{"formula": "BaBiS2F", "sg": "P4/nmm, #129", "xc": "r2SCAN shifted to the HSE06 gap + spin-orbit coupling", "direct-transition absorption onset at α = 10 × 10⁴ cm⁻¹ [eV]": 1.55, "direct-transition absorption coefficient α(589 nm) [per μm]": 39}